First-principles data

[DFT-PBEsol] diffusion of the interstitial O along the metastable form of the coincidence interface of Al3Sc(111) with N-terminated wurtzite AlN(000-1), 4:13 surface unit cells, twist angle 13.9°, in-plane strain in AlN of 3.2% and 3.2% (remark: the same calculation in r2SCAN missed its lab check; an idealized interface; the clean interface may be only metastable): segregation energy relative to the same defect in bulk Al3Sc (negative = favourable) = -2.04 eV